Calculated properties

## La$_3$Pd$_4$Ga$_7$ (space group C2/m)
r²SCAN results
real relative permittivity (n² − k²) at 633 nm: -10
imaginary dielectric function ε$_2$(633 nm): 23